1. CaAlSn (P3m1): DFT (r2SCAN) density 3.86 g/cm3, ΔE vs. competing phases 86 meV per atom, E_coh per atom 3.39 eV atom⁻¹, total density of states (TDOS) at E_F 0.32 per eV per atom
2. Li2IrTlH6 (No. 148): r2SCAN+rVV10 density 6.00 g/cm3, E_coh per atom 3.03 eV atom⁻¹
3. CuSn3As4 (P-43m): r2SCAN+rVV10 density 5.57 g/cm3, ΔE vs. competing phases 56 meV per atom, E_coh per atom 3.38 eV atom⁻¹, total density of states (TDOS) at E_F 0.35 per eV per atom
4. ordered PdHg0.5Zn0.5 (No. 139): DFT (PBEsol) density 12.86 g/cm3, total density of states (TDOS) at E_F 0.23 per eV per atom
5. AcCuBi2 (P4/nmm): DFT (PBEsol) density 10.68 g/cm3, total density of states (TDOS) at E_F 0.31 per eV per atom
6. Nd2TiO2Se3 (No. 63): DFT (r2SCAN) density 5.91 g/cm3
7. PbSnI4 (No. 25): r2SCAN+rVV10 density 5.44 g/cm3, ΔE vs. competing phases 37 meV per atom, E_coh per atom 2.63 eV atom⁻¹
8. BaAg2SnS4 (No. 23): DFT (r2SCAN) density 4.90 g/cm3, ΔE vs. competing phases -44 meV per atom, E_coh per atom 3.79 eV atom⁻¹; vs lab value: density 5.022 g/cm³ (orthorhombic, X-ray density)
9. PtSbTe (P3m1): r2SCAN+rVV10 density 10.14 g/cm3, E_coh per atom 4.21 eV atom⁻¹, total density of states (TDOS) at E_F 0.439 per eV per atom
10. Li2Pd (I4/mmm): DFT (PBEsol) density 4.86 g/cm3, total density of states (TDOS) at E_F 0.26 per eV per atom
11. Cs2Cu5Se4 (No. 63): r2SCAN+rVV10 density 5.98 g/cm3, ΔE vs. competing phases 17 meV per atom, E_coh per atom 3.59 eV atom⁻¹, total density of states (TDOS) at E_F 0.39 per eV per atom
12. Ag2HgI4 (No. 4): DFT (r2SCAN) density 5.64 g/cm3, E_coh per atom 1.92 eV atom⁻¹; vs lab value: Ag2HgI4 (I-4): density 6.02 g/cm³